First-principles data

At the r2SCAN level, C_i–C_Si in 4H-CSi (polytype 4H, defect charge +2, Si position with 4-fold C coordination at 1.88-1.89 Å) shows a Bader charge of C (mean over 2 atoms 0.7 Å from the defect's centre) of -0.10 e, a Bader charge of C (mean over 4 atoms 1.8 Å from the defect's centre) of -1.68 e, a Bader charge of Si (mean over 2 atoms 3.0 Å from the defect's centre) of 2.67 e, a Bader charge of Si (mean over 8 atoms 3.2 Å from the defect's centre) of 2.74 e, a Bader charge of C (one atom 3.2 Å from the defect's centre) of -2.73 e and a Bader charge of C (one atom 3.7 Å from the defect's centre) of -2.74 e.
According to r2SCAN, P_Si–C_Si in α-quartz O2Si (charge +1, atom: C with 3 O at 1.28 to 1.29 Å, part of the defect) has a Bader charge of C (ground state) of 2.42 e.
At the r²SCAN on r²SCAN+rVV10 geometries level, a C atom (bonded to H and 2 C; one of 5 alike) of intact adsorbed aniline on clean (0001)-oriented α-Al2O3 surface (surface coverage 0.73 nm⁻²) shows a Bader charge of C (ground state) of -0.30 e, a Bader charge of C (with the core hole, counting its charge) of -1.37 e, an adsorbate's gain of Bader electrons with the core hole (which overstates the charge transfer) of 0.14 and a range of the initial-state C 1s shifts over the like atoms (highest less lowest) of 0.18 eV.
According to r²SCAN on r²SCAN+rVV10 geometries, a C atom (in C4F4; bonded to C and F, and to 3 Mo of the surface) of reacted hexafluorobutadiene (split into C4F4 (on Mo) and 2 × F (on Mo)) on adsorbate-free Mo (110) facet (surface coverage 0.89 nm⁻²) (remark: other products may be lower) has a Bader charge of C (ground state) of 0.00 e, a Bader charge of C (with the core hole, counting its charge) of -0.68 e and an adsorbate's gain of Bader electrons with the core hole (which overstates the charge transfer) of 0.94.
According to r²SCAN on r²SCAN+rVV10 geometries, a C atom (in C2H6Al; bonded to 3 H and Al; one of 2 alike) of reacted AlMe3 (split into C2H7AlO (with OH from the slab, on O) and CH3 (on Si)) on OH/H-terminated Si(100)-(2×1) (one of each per dimer, all OH on the same side of the dimer row) (surface coverage 0.85 nm⁻²) (remark: other products may be lower) has a Bader charge of C (ground state) of -0.60 e, a Bader charge of C (with the core hole, counting its charge) of -1.34 e, an adsorbate's gain of Bader electrons with the core hole (which overstates the charge transfer) of 0.14 and a range of the initial-state C 1s shifts over the like atoms (highest less lowest) of 0.30 eV.
According to r²SCAN on r²SCAN+rVV10 geometries, a C atom (bonded to 3 H and C; one of 4 alike) of intact adsorbed Hf(OEt)4 on NH2/NH-terminated β-Si3N4(0001) with 6.0 NH2 nm⁻² and 6.0 NH nm⁻² (surface coverage 0.67 nm⁻²) has a Bader charge of C (ground state) of 0.03 e, a Bader charge of C (with the core hole, counting its charge) of -1.09 e, an adsorbate's gain of Bader electrons with the core hole (which overstates the charge transfer) of 0.05 and a range of the initial-state C 1s shifts over the like atoms (highest less lowest) of 0.12 eV.
According to r²SCAN on r²SCAN+rVV10 geometries, a C atom (in CH3Ga; bonded to 3 H and Ga) of reacted GaMe3 (split into CH3Ga (on Ru) and 2 × CH3 (on Ru)) on Ru(0001) surface with a 1/4 ML p(2×2) oxygen adlayer in hcp hollow sites (surface coverage 0.99 nm⁻²) (remark: other products may be lower) has a Bader charge of C (ground state) of -0.43 e, a Bader charge of C (with the core hole, counting its charge) of -1.21 e and an adsorbate's gain of Bader electrons with the core hole (which overstates the charge transfer) of 0.81.
At the r²SCAN on r²SCAN+rVV10 geometries level, a C atom (in CH3O3S; bonded to 3 H and S) of the adsorbed product of the step OH* + MeSO3H → O3SMe* + H2O on surface-hydroxylated m-ZrO2(-111) (4.5 OH_br/nm²) (surface coverage 0.75 nm⁻²) (remark: the product may have lower forms) shows a Bader charge of C (ground state) of -0.17 e, a Bader charge of C (with the core hole, counting its charge) of -1.20 e and an adsorbate's gain of Bader electrons with the core hole (which overstates the charge transfer) of 0.13.
According to r²SCAN on r²SCAN+rVV10 geometries, a C atom (in C3H9Si; bonded to 3 H and Si; one of 3 alike) of the adsorbed product of the step O-H* + SiMe3(NMe2) → O-SiMe3* + HNMe2 on OH-terminated m-HfO2(-111) (terminal OH: 2.3 nm⁻², bridging OH: 2.3 nm⁻²) (surface coverage 0.76 nm⁻²) (remark: the product may have lower forms) has a Bader charge of C (ground state) of -0.73 e, a Bader charge of C (with the core hole, counting its charge) of -1.41 e, an adsorbate's gain of Bader electrons with the core hole (which overstates the charge transfer) of 0.09 and a range of the initial-state C 1s shifts over the like atoms (highest less lowest) of 0.34 eV.
According to r²SCAN on r²SCAN+rVV10 geometries, a C atom (bonded to O and Co, and to O of the surface) of intact adsorbed CoCp(CO)2 on (2×2) phase of fcc-site O on Ir(111) at 1/4 ML coverage (surface coverage 0.98 nm⁻²) (remark: partly dissociated, with a bond stretched by over 18%; at best metastable, as a reacted form is lower; a bond of the surface opens) has a Bader charge of C (ground state) of 1.55 e, a Bader charge of C (with the core hole, counting its charge) of 0.55 e and an adsorbate's gain of Bader electrons with the core hole (which overstates the charge transfer) of 1.31.
At the r²SCAN on r²SCAN+rVV10 geometries level, a C atom (bonded to O and Mo, and to Ni of the surface) of intact adsorbed Mo(CO)6 on pristine NiSi(010) in the Pnma setting with b as the smallest lattice parameter (surface coverage 0.89 nm⁻²) (remark: the thin slab distorts; the surface is metastable, as it has a lower form; at best metastable, as a reacted form is lower; a bond of the surface opens) shows a Bader charge of C (ground state) of 0.43 e, a Bader charge of C (with the core hole, counting its charge) of -0.24 e and an adsorbate's gain of Bader electrons with the core hole (which overstates the charge transfer) of 1.11.
According to r²SCAN on r²SCAN+rVV10 geometries, a C atom (bonded to 3 H and O) of intact adsorbed SiMe3(OMe) on TiN(100) (clean surface) (surface coverage 0.86 nm⁻²) (remark: the hole is probably overscreened in this small cell) has a Bader charge of C (with the core hole, counting its charge) of -0.71 e and an adsorbate's gain of Bader electrons with the core hole (which overstates the charge transfer) of 0.62.
At the r²SCAN on r²SCAN+rVV10 geometries level, a C atom (bonded to 3 H and C; one of 2 alike) of intact adsorbed AlMe2(OiPr) on bare C54-TiSi2(001) (coverage 0.64 per nm²) (remark: the thin slab distorts; the surface is metastable, as it has a lower form; a bond of the surface opens) shows a Bader charge of C (ground state) of 0.01 e, a Bader charge of C (with the core hole, counting its charge) of -1.13 e, an adsorbate's gain of Bader electrons with the core hole (which overstates the charge transfer) of 0.35 and a range of the initial-state C 1s shifts over the like atoms (highest less lowest) of 0.16 eV.